| Formula | System | Method | Remark | ¹⁷O quadrupolar coupling constant C_Q [MHz] |
|---|---|---|---|---|
| amorphous InGaZnO4 quenched at 3 K/ps | O atom (bonded to 1 In and 3 Zn at 1.98 to 2.06 Å), quenched sample no. 2, free of defects | HSE06 on r²SCAN geometries | such values missed their lab check; a learned potential made the glass | -2.94 |